Computed values

Compound; Symmetry; Case; Theory; Remark; Result
scission of surface-bound O2 to 2 surface-bound O atoms on the Co/Si termination of CoSi2(110); -; -; rev-vdW-DF2; "this method missed its lab check; it probably has a faster way to split"; "ETS − EIS, with the adsorbed reactant as initial state 0.03 eV; TS energy vs. gas-phase reactant -3.04 eV"
4H-SiC; P63mc, hexagonal; pair made of hydrogen in an interstitial position and a carbon-on-silicon antisite, at the k site of Si, total magnetic moment 1 μ_B for q = 0 and 0 μ_B for q = -1; r2SCAN + one-dimensional multiphonon theory with HSE06 coupling; "other routes probably dominate; depends on where the coupling is taken; such values missed their lab check badly, and real capture can be far faster"; hole trapping cross-section at 300 K, direct multiphonon mechanism, trap charge -1 before capture 2.9e-20 cm²
GaN; P63mc, hexagonal; wurtzite, (0001)[1-100] shear under constant 2 GPa hydrostatic tension, other stress components relaxed, stress and strain relative to the hydrostatic state; PBEsol; not checked against measurements; "τ_ideal (true shear stress, first peak) 19.8 GPa; engineering shear strain γm corresponding to the stress maximum 33.3 %"
gas-phase dissociative ionization e⁻ + SiHMe(OEt) → SiHMe⁺ + OEt + 2 e⁻; -; -; CCSD(T)//ωB97X-D3(BJ); "not checked against measurements; a structure keeps a stray imaginary mode"; thermochemical threshold at 0 K 12.16 eV
single Cl atom on a pristine freestanding 1H-WS2 monolayer; -; -; transition-state theory on rev-vdW-DF2 on r2SCAN+rVV10 geometries; "not checked against measurements; the atom probably desorbs more easily than it passes; rough, by a factor of ten or more; no tunnelling"; "log10 of the rate constant in s⁻¹ for crossing the barrier through the sheet from the landing site at 25 °C -127.9; log10 of the rate constant in s⁻¹ for crossing the barrier through the sheet from the landing site at 400 °C -50.7"
otherwise H-covered Si(110); -; "reaction SiH2CH3* + H* → SiH2* + CH4(g) (elimination from an adsorbed fragment; the group's CH3 leaves with the other site's H) at two bonded surface atoms (Ge-SiH2CH3 and Ge-H), 1.25 nm² cell"; HSE06-D3(BJ)//r2SCAN+rVV10 with a CCSD(T) cluster correction; not checked against measurements; activation barrier (from the start of the path) 2.85 eV
monoclinic HfO2; -; technetium incorporated on the hafnium sublattice, total magnetic moment 1 μB for q = +2 and 2 μB for q = +1; HSE06; "the host also self-traps holes; such energies were too low in their lab check"; "vertical PL energy, valence band hole captured by the defect at q = +1 0.11 eV; vertical absorption energy for exciting a valence band electron to the defect at charge +2 2.02 eV"
surface reaction NiCl(ads) + H(ads) → Ni(ads) + HCl(ads) on NiAl(110), Al/Ni-terminated; -; -; optB88-vdW//rev-vdW-DF2; "the same calculation in rev-vdW-DF2 missed its lab check; only an estimate, as no saddle converged; the top lies below the separated reactants or products"; energy barrier measured from the isolated adsorbed reactants 1.46 eV